DFT results

tetragonal Sr2Zn5Sn3 [No. 99], neutral Sn vacancy (V_Sn) (site 2 of 3), 30-atom supercell, referenced to the pure elements; r²SCAN+D3(BJ); formation energy E_f: 1.20 eV
orthorhombic TaCuGe [No. 62], neutral Ta antisite on the Cu site (Ta_Cu), 24-atom supercell, referenced to the pure elements; r²SCAN; formation energy E_f: 1.01 eV
monoclinic Mg2Cd2ZnTe5 [No. 8], neutral Cu interstitial defect (Cu_i), 40-atom supercell, referenced to the pure elements; HSE06 (remark: doubtful: it includes the strain energy of another functional's geometry); formation energy E_f: 1.84 eV
Cd3Hg2Se5 [Cm], neutral Se interstitial, 30-atom cell, from the pure elements; LDA; formation energy E_f: 1.52 eV
GaAl7P3As5 [Pm], neutral Al vacancy (site 6 of 7), 32-atom cell, from the pure elements; MACE-MPA-0+D3(BJ) (machine-learned potential); formation energy E_f: 3.70 eV
monoclinic Ni2VPO7 [No. 8], neutral Ni vacancy (Vac_Ni), 33-atom supercell, referenced to the pure elements; HSE06; formation energy E_f: 5.71 eV
rhombohedral Hf2CSn [No. 166], neutral Hf vacancy (V_Hf), 28-atom supercell, referenced to the pure elements; HSE06 (remark: doubtful: it includes the strain energy of another functional's geometry); formation energy E_f: 3.22 eV
trigonal Sr2Ag2PBi [No. 156], neutral Ag antisite on the Bi site (Ag_Bi), 24-atom supercell, referenced to the pure elements; r²SCAN; formation energy E_f: 1.76 eV
trigonal CaYCu2Ge2 [No. 164], neutral Y antisite on the Cu site (Y_Cu), 24-atom supercell, referenced to the pure elements; vdW-DF-C09 (remark: doubtful: it includes the strain energy of another functional's geometry); formation energy E_f: 0.62 eV
tetragonal BeInAlSe4 [No. 82], neutral Al antisite on the Be site (Al_Be), 56-atom supercell, referenced to the pure elements; r²SCAN+SOC (remark: doubtful: it includes the strain energy of another functional's geometry); formation energy E_f: 0.68 eV
hexagonal RuNi2Cu [No. 187], neutral Ni vacancy (V_Ni), 36-atom supercell, referenced to the pure elements; PET-OMat-S (machine-learned potential); formation energy E_f: 1.55 eV
ScPt2Zn3 [P6/mmm], neutral Sc vacancy, 36-atom cell, from the pure elements; SCAN+rVV10 (remark: doubtful: it includes the strain energy of another functional's geometry); formation energy E_f: 4.63 eV